Simulation summary

Calculations on the elementary step COH* + * → OH* + C* on Ru(0001) with r²SCAN+rVV10//rev-vdW-DF2 (remark: the same calculation in rev-vdW-DF2 missed its lab check) yield an energy barrier for the surface reaction from the adsorbed initial state of 1.13 eV. With rev-vdW-DF2, we obtain for the BC(a) → B(a) + C(a) bond-breaking step on the Rh(111) slab (remark: this method missed its lab check) an energy barrier for the surface reaction from the adsorbed initial state of 0.83 eV. Calculations on the elementary step CH3C* + * → CH3* + C* on Ir(111) with RPBE//rev-vdW-DF2 yield an energy barrier for the surface reaction from the adsorbed initial state of 1.92 eV. With RPBE//rev-vdW-DF2, we obtain for Al(CH3)3(ads) → Al(CH3)2(ads) + CH3(ads) on Mo(111) an energy barrier for the surface reaction from the adsorbed initial state of 0.52 eV and an apparent activation barrier, referenced to the gas-phase reactant of -1.35 eV. With optB88-vdW//rev-vdW-DF2, we obtain for dissociation of adsorbed SiHCl3 into adsorbed SiCl3 and an adsorbed H atom on Si-terminated PtSi(011) (axes b < a < c) (remark: the same calculation in rev-vdW-DF2 missed its lab check) an energy barrier for the surface reaction from the adsorbed initial state of 0.38 eV and an apparent activation barrier, referenced to the gas-phase reactant of -0.11 eV. With rev-vdW-DF2, we obtain for the ALD surface step Co(CH3C(O)CHC(CH2)O)* → Co* + CH3C(O)CHC(CH2)O* on the Al/Co-terminated CoAl(110) slab (remark: this method missed its lab check; the saddle has no imaginary mode on a rigid slab; the program warned about an electronic state) an energy barrier for the surface reaction from the adsorbed initial state of 0.49 eV. With rev-vdW-DF2, we obtain for the dissociation step *CHNH → *CH + *NH on the (111) facet of Al3Sc terminated by both Al and Sc (remark: this method missed its lab check) an energy barrier for the surface reaction from the adsorbed initial state of 0.75 eV. Calculations on SiCl3CH3(ads) → CH3(ads) + SiCl3(ads) on RhSi(011) with Si termination, MnP structure type, axes b < a < c with rev-vdW-DF2 (remark: this method missed its lab check; a structure isn't fully relaxed) yield an energy barrier for the surface reaction from the adsorbed initial state of 1.86 eV and an apparent activation barrier, referenced to the gas-phase reactant of 1.38 eV. Calculations on H2O(ads) → OH(ads) + H(ads) on hexagonal MoSi2(10-11) (Si termination) with r²SCAN+rVV10//rev-vdW-DF2 (remark: the same calculation in rev-vdW-DF2 missed its lab check) yield an energy barrier for the surface reaction from the adsorbed initial state of 0.40 eV and an apparent activation barrier, referenced to the gas-phase reactant of -0.13 eV. Calculations on the reaction SiH2* → SiH* + H* on Ru/Si-terminated CsCl-type RuSi(110) with RPBE//rev-vdW-DF2 yield an energy barrier for the surface reaction from the adsorbed initial state of 0.57 eV. With rev-vdW-DF2, we obtain for CH3NCN* dissociation to CH3N* + CN* on CoSi2(111)-Si (remark: this method missed its lab check) an energy barrier for the surface reaction from the adsorbed initial state of 0.85 eV. Calculations on SiH3I* → SiH3* + I* on C49 TiSi2(021) (Si-terminated, a < c < b setting) with optB88-vdW//rev-vdW-DF2 (remark: the same calculation in rev-vdW-DF2 missed its lab check; it probably has a faster way to split; the saddle is mainly another motion than the bond's breaking; further bonds break past the saddle) yield an energy barrier for the surface reaction from the adsorbed initial state of 0.03 eV and an apparent activation barrier, referenced to the gas-phase reactant of -0.35 eV. Calculations on CH3C(CH2)OH(ads) → CH3C(CH)OH(ads) + H(ads) on RhAl(110) with mixed Al/Rh termination with optB88-vdW//rev-vdW-DF2 (remark: the same calculation in rev-vdW-DF2 missed its lab check) yield an energy barrier for the surface reaction from the adsorbed initial state of 0.57 eV and an apparent activation barrier, referenced to the gas-phase reactant of -0.48 eV. With optB88-vdW//rev-vdW-DF2, we obtain for C2H5* dissociation to CH3* + CH2* on RuAl(100)-Al (remark: the same calculation in rev-vdW-DF2 missed its lab check) an energy barrier for the surface reaction from the adsorbed initial state of 2.29 eV. With optB88-vdW//rev-vdW-DF2, we obtain for the reaction Al(N(CH3)2)Cl2* → Al(N(CH3)2)Cl* + Cl* on Al-terminated θ-CuAl2(001) (remark: the same calculation in rev-vdW-DF2 missed its lab check) an energy barrier for the surface reaction from the adsorbed initial state of 0.29 eV and an apparent activation barrier, referenced to the gas-phase reactant of -2.08 eV. With r²SCAN+rVV10//rev-vdW-DF2, we obtain for the reaction Al(CH3)I2* → Al(CH3)I* + I* on Al-terminated Al3Ta(110) (remark: the same calculation in rev-vdW-DF2 missed its lab check) an energy barrier for the surface reaction from the adsorbed initial state of 0.37 eV and an apparent activation barrier, referenced to the gas-phase reactant of -1.94 eV. Calculations on CH3N(CH3)NH* decomposition to N(CH3)2* and NH* over the N-terminated (10-11) facet of epsilon-TaN with r²SCAN+rVV10//rev-vdW-DF2 (remark: the same calculation in rev-vdW-DF2 missed its lab check) yield an energy barrier for the surface reaction from the adsorbed initial state of 0.37 eV. Calculations on the reaction Ni(iPr-dad)2* → Ni(iPr-dad)* + iPr-dad* on Ni/Si-terminated NiSi(111) (iPr-dad: 1,4-diisopropyl-1,4-diazabutadiene) with optB88-vdW//rev-vdW-DF2 (remark: the same calculation in rev-vdW-DF2 missed its lab check; the path may rise further; only an estimate, as no saddle converged) yield an energy barrier for the surface reaction from the adsorbed initial state of 0.36 eV and an apparent activation barrier, referenced to the gas-phase reactant of -1.70 eV. With r²SCAN+rVV10//rev-vdW-DF2, we obtain for the reaction NbCp2* → Nb(Cp)* + (Cp)* on Si-terminated NbSi2(10-12) (remark: the same calculation in rev-vdW-DF2 missed its lab check) an energy barrier for the surface reaction from the adsorbed initial state of 0.23 eV. Calculations on the breakup of the adsorbed titanium complex Ti(cyclo[CCHCHCHCH])Cl3 into surface-bound TiCl3 and cyclo[CCHCHCHCH] fragments on TiN(100) terminated by nitrogen and titanium with optB88-vdW//rev-vdW-DF2 (remark: the same calculation in rev-vdW-DF2 missed its lab check; close to its periodic image, so may depend on the cell's size) yield an energy barrier for the surface reaction from the adsorbed initial state of 2.10 eV. With rev-vdW-DF2, we obtain for bond cleavage in CH3C(O)CHC(CH2)O* yielding CH3CCHC(CH2)O* and O* on the Co/Si-terminated (100) facet of CoSi decorated with Si adatoms at 15.4 nm⁻² (1.17 nm² of surface per periodic cell) (remark: this method missed its lab check on clean surfaces' barriers; the surface itself rearranges; an adsorbed state may be short-lived; the layer rearranges into a higher form than its reference, and a lower one may exist) an energy barrier for the surface reaction from the adsorbed initial state of 0.43 eV. Calculations on the reaction HBr* → Br* + H* on Al-terminated Al3Ti(110) with optB88-vdW//rev-vdW-DF2 (remark: the same calculation in rev-vdW-DF2 missed its lab check) yield an energy barrier for the surface reaction from the adsorbed initial state of 0.07 eV and an apparent activation barrier, referenced to the gas-phase reactant of -0.24 eV. With r²SCAN+rVV10//rev-vdW-DF2, we obtain for the reaction CH3N* → CH2N* + H* on Co(0001) (remark: the same calculation in rev-vdW-DF2 missed its lab check) an energy barrier for the surface reaction from the adsorbed initial state of 0.63 eV.